Calculated properties

Crystal; System; Functional; Remark; Result
thermal ALD of Mo on Mo(111) from MoO2I2, then O2, then H2; doses: 10 Pa for 2 s then 100 Pa for 10 s then 100 Pa for 10 s, with 5 s purges; a mean-field microkinetic model on optB88-vdW//rev-vdW-DF2 (worse than guessing on published processes); "this model missed its lab check; a real surface may go on oxidising; saturation is unsure, as dense layers rebuild the surface; no growth of Mo, with solid MoO2 favoured; that may be false, as this functional puts deposition too far uphill; the precursor alone deposits more if its residues can form a compound"; "net growth per cycle (GPC) of Mo at 300 °C 0.00 atoms/nm²; net growth per cycle (GPC) of Mo at 400 °C 0.00 atoms/nm²"
Mo5Si3 film grown by thermal ALD from successive Mo(CO)6, SiCl4 and H2 exposures, in that order, on Si-terminated Mo5Si3(110); doses: 10 Pa for 2 s then 100 Pa for 10 s then 100 Pa for 10 s, with 5 s purges; a mean-field microkinetic model on rev-vdW-DF2 (worse than guessing on published processes); "this model missed its lab check; growth from the precursor alone may be false; the model has no sink for the precursor's carbon, so any that stays limits growth; no growth of Mo5Si3; that may be false, as this functional puts deposition too far uphill"; "net growth per cycle (GPC) of Mo at 300 °C 0.048 atoms/nm²; net growth per cycle (GPC) of Si at 300 °C 0.0068 atoms/nm²; net growth per cycle (GPC) of Mo at 400 °C 0.11 atoms/nm²; net growth per cycle (GPC) of Si at 400 °C 0.20 atoms/nm²"
thermal ALD of MoSi2 on Si-terminated hexagonal MoSi2(10-11) from Mo((CH3)3CN)2(N(CH3)2)2, then Si2H6; doses: 10 Pa for 2 s then 100 Pa for 10 s, with 5 s purges; a mean-field microkinetic model on r²SCAN+rVV10//rev-vdW-DF2 (worse than guessing on published processes); "this model missed its lab check; growth from the precursor alone may be false; the model has no sink for the precursor's carbon, so any that stays limits growth; saturation is unsure, as dense layers rebuild the surface; no growth of MoSi2, with solid Si3N4 favoured; that may be false, as this functional puts deposition too far uphill; not yet steady"; "net growth per cycle (GPC) of Mo at 100 °C 0.035 atoms/nm²; net growth per cycle (GPC) of Si at 100 °C 0.00 atoms/nm²"